{"compound": "thermal ALD of MoSi2 on Mo/Si-terminated tetragonal MoSi2(110) from Mo(N(CH3)2)4, then SiH2I2", "system": "doses: 10 Pa for 2 s then 100 Pa for 10 s, with 5 s purges", "method": "a mean-field microkinetic model on optB88-vdW//rev-vdW-DF2 (worse than guessing on published processes)", "remark": "this model missed its lab check; growth from the precursor alone may be false; the model has no sink for the precursor's carbon, so any that stays limits growth; some by-products' volatility is assumed; saturation is unsure, as dense layers rebuild the surface; self-limited growth, with solid C favoured; the precursor alone deposits more if its residues can form a compound; growth that counts as self-limited may still rise with the dose", "net Mo GPC at 400 °C [atoms/nm²]": 1.1, "net Si GPC at 400 °C [atoms/nm²]": 2.1}